Simulation summary

Compound  Case  Functional  Remark  O 1s binding energy relative to the average for oxygen in the defect-free film [eV]
amorphous InGaZnO4 (cooled at 3 K/ps)  O atom (of a hydroxyl; neighbours Ga at 1.97 Å (which has 5 O), In at 2.14 Å (5 O); H at 0.987 Å; 0.99 Å from the defect) at an O vacancy holding two H (charge +2; as one H on metal and a hydroxyl; the missing O was bonded to 3 In and 1 Zn; nearest metals In at 2.1 Å, In at 2.1 Å, In at 2.6 Å, Zn at 2.7 Å and Ga at 3.2 Å)  LAK ΔSCF on r2SCAN geometries  a learned potential made the glass; without the cell's charged background, about 0.2 eV higher per unit of positive charge  1.30